Calculated properties

| crystal | space group | method | result |
|---|---|---|---|
| Au3Y7 | P63mc | r2SCAN | avg. Bader charge (Y) 1.17 e; avg. Bader charge (Au) -2.74 e |
| Al2AuIr2NiTi2 | P-4m2 | r2SCAN | Fermi-level DOS projected onto Ti 3d orbitals (per eV per Ti atom) 0.58; Fermi-level DOS projected onto Ni 3d orbitals (per eV per Ni atom) 0.30; Fermi-level DOS projected onto Ir 5d orbitals (per eV per Ir atom) 0.20; Fermi-level DOS projected onto Au 5d orbitals (per eV per Au atom) 0.12; Fermi-level DOS projected onto Al 3p orbitals (per eV per Al atom) 0.15 |
| Al2Au2Mg | Pmmn | r2SCAN | mean atomic volume 18.0 Å³ per atom |
| LaAuC2O6 | C2/c | r2SCAN | energy above the hull (EAH) 64 meV/atom; energy of cohesion 5.83 eV per atom; density 5.24 g/cc; formation enthalpy with spin-orbit coupling -1.864 eV per atom |
| Al2CuRhLa | P4/nmm | r2SCAN | theoretical electronic band gap 0.00 eV |
| PbSc3B4O12 | R32 | HSE06 | magnitude of the largest Pb magnetic moment within atomic spheres 0.17 μ_B |
| VFeZn | I4mm | r2SCAN | theoretical electronic band gap 0.00 eV |
| AuPdLa2 | Amm2 | r2SCAN | Im ε_inter at ħω = 0.5 eV 63; Im ε_inter at ħω = 0.75 eV 33; Im ε_inter at ħω = 1 eV 24; Im ε_inter at ħω = 1.25 eV 20; Im ε_inter at ħω = 1.5 eV 16; Im ε_inter at ħω = 2 eV 12 |